Within r2SCAN+rVV10, the band of the umbrella of CH3 bonded to Si (3 modes per cell) at the reacting site before the step O-SiMe3* + GaMe3 → O-GaMe2* + SiMe4 (earlier: SiMe3(NMe2) binds at O-H and loses NMe2 as HNMe2) on α-cristobalite SiO2(101) with 4.9 single silanols per nm² (1.6 nm² cell) (remark: not checked against measurements) is found to have an integrated IR absorption intensity per cell, polarised along the surface normal of 18 km/mol.